crystal; method; d_min(Al–Ta), adsorbate Al to surface Ta [Å]; minimum Al(ads)-Al(surf) bond distance [Å]; d_min(Br–Al), adsorbate Br to surface Al [Å]; largest Al-Br bond length inside the adsorbate [Å]; Al-C bond length of the adsorbed species [Å]; C–C bond length in the adsorbate [Å]
Al-terminated Al₃Ta(110) slab carrying adsorbed Al(CH₃CH(CH₂)CH₃)Br₂; rev-vdW-DF2; 2.81; 3.01; 2.51; 2.60; 2.00; 1.53